Calculated properties

germanium (C2/m, monoclinic) / GGA-PBE (remark: doubtful: it includes the strain energy of another functional's geometry) / energy relative to the diamond cubic phase 298.5 meV atom⁻¹
beta-tin Si (I41/amd) / r²SCAN (remark: doubtful: it includes the strain energy of another functional's geometry) / energy relative to the diamond cubic phase 429.4 meV atom⁻¹
C (R-3) / PBE+D4 (remark: doubtful: it includes the strain energy of another functional's geometry) / energy relative to the diamond cubic phase 839.5 meV atom⁻¹